First-principles data

With DFT (PBEsol), we obtain for P42/nmc tetragonal HfO₂, Y on 6.25% of cation sites, compensating O vacancies on 1.56% of O sites (clamped to the polar phase's (001) plane at -3% biaxial strain, in its own lowest orientation, one quasi-random Hf30Y2O63 cell) (remark: the same calculation in r2SCAN+rVV10 missed its lab check) an energy relative to the polar Pca21 film of 10.4 meV per formula unit. With r2SCAN+rVV10, we obtain for ZrO₂ in the antipolar orthorhombic Pbca structure with a non-compensated O vacancy content of 1.56% (per O site) (clamped to the polar phase's (111) plane at -2% biaxial strain, in its own lowest orientation, Zr32O63 cell) (remark: not checked against measurements) an energy relative to the polar Pca21 film of -21.7 meV per formula unit. Calculations on the antipolar Pbca phase of Hf₀.₅Zr₀.₅O₂ with Sr substituted on 3.12% of the cation sites and 1.56% of the O sites vacant for charge compensation (clamped to the polar phase's (111) plane at -3% biaxial strain, in its own lowest orientation, one quasi-random Zr16Hf15SrO63 cell) with r2SCAN+rVV10 (remark: not checked against measurements) yield an energy relative to the polar Pca21 film of -30.6 meV per formula unit. Calculations on monoclinic (P21/c) ZrO2 with Ga on 6.25% of the cation sites and compensating vacancies on 1.56% of the O sites (clamped to the polar phase's (001) plane at +2% biaxial strain, in its own lowest orientation, one quasi-random Zr30Ga2O63 cell) with r2SCAN+rVV10 (remark: not checked against measurements) yield an energy relative to the polar Pca21 film of -57.6 meV per formula unit.